Computed values

When a V_Se center in Ga2GeSe [I-42d, #122] is calculated with HSE (remark: further charges may be stable), the transition level above valence band (+2/0) is 0.52 eV, the transition level below conduction band (+2/0) is 0.68 eV, the transition level above valence band (0/-2) is 1.06 eV and the transition level below conduction band (0/-2) is 0.13 eV.
When a Li_Mg center in Ca5MgTe6 [C2/m, #12] is calculated with HSE, the transition level above valence band (0/-1) is 0.04 eV and the transition level below conduction band (0/-1) is 2.34 eV.
We ran HSE on interstitial H in CdAlSbTe [R3m] and found that its transition level above valence band (+1/-1) is 1.02 eV and its transition level below conduction band (+1/-1) is 0.76 eV.
When Sb on Ge's site in Al6Ge5 [R-3c] (site 12c at 0 0 0.14) is calculated with r2SCAN with HSE06 band edges, the transition level above valence band (+1/0) is 0.82 eV and the transition level below conduction band (+1/0) is 0.00 eV.